Calculated properties

- RhPdZn$_{2}$ (space group Fm$\bar{3}$m), reaction: release_Zn: the RPA on a reaction (on r2SCAN's orbitals) ΔE$_{rxn}$ (RPA) for loss of Zn(s) 1.02 eV per Zn atom